Computed values

The (101) facet of Ni2TlS2 [I4/mmm] (7.1 Å film) was studied in PET-MAD-S 1.6 (machine-learned potential), where its surface energy per unit area equals 0.4 J/m^2.